Within DFT-r2SCAN, IrSiP3 (Pc, No. 7) is found to have a magnetization M of 0.00 Bohr magnetons per atom.